Zr5RuFe4 (No. 123), (110) face, d_slab = 6.7 Å by HSE06 => net moment 0.59 μB/atom